Simulation summary

* clean (111) facet of Cu, (2,4-dimethylpentadienyl)(ethylcyclopentadienyl)ruthenium adsorbed on a full inhibitor layer of aniline (bound by aniline → C6H6N* + ½ H2; 5.4 per nm²), less one molecule per cell,, 1.48 nm² supercell: r2SCAN+rVV10 nearest-neighbour distance from the molecule's H to inhibitor C 2.61 Å, height of the precursor Ru atom above the topmost heavy atom of the undisturbed layer 3.7 Å, net Bader charge on the adsorbed molecule -0.01 e
* amorphous HfO₂ with 6.7 OH per 100 Å² of surface, reaction SiCl4 → SiCl3* + Cl*, 1.19 nm² supercell: optB88-vdW//r2SCAN+rVV10 (remark: not checked against measurements; one patch of a glass that a learned potential made) reaction energy before product desorption, relative to the separated reactants -1.13 eV
* TiN (100), bare, reaction Mo(CO)6 → Mo(CO)5* + CO* at a full inhibitor layer of (dimethylamino)dimethyl(octyl)silane (bound by SiMe2(nOct)(NMe2) → SiC12H28N* + ½ H2; 1.1 per nm²), 1.78 nm² supercell: rev-vdW-DF2//r2SCAN+rVV10 (remark: not checked against measurements; from a constrained structure, not a true saddle) apparent barrier (transition state vs. separated reactants) -0.48 eV, activation barrier from the adsorbed state 0.24 eV, shift of the transition-state energy by the inhibitor, inhibited less uninhibited surface, each at its best site 0.10 eV
* wurtzite CoO(0001) with 5.7 bridging OH per nm² (a model of native cobalt oxide), reaction O-H* + Ru(PhEt)(Et-chd) → O-Ru(PhEt)(Et-chd·H)* (Ru(PhEt)(Et-chd) = (1-ethyl-1,4-cyclohexadiene)(ethylbenzene)ruthenium), supercell area 1.40 nm², p_gas = 10 Pa: transition-state theory on rev-vdW-DF2//r2SCAN+rVV10 (remark: this method missed its lab check on sticking probabilities; a lower path may exist; crowded by its periodic images; the product can fall back, so it assumes a further step that takes 1 s; this method nearly closes the oxide's gap; with estimated vibrations) log10(net TOF / s⁻¹) at 150 °C, without competing reactions -11.2, log10(net TOF / s⁻¹) at 250 °C, without competing reactions -11.7, log10(net TOF / s⁻¹) at 350 °C, without competing reactions -12.1, log10(net TOF / s⁻¹) at 450 °C, without competing reactions -12.3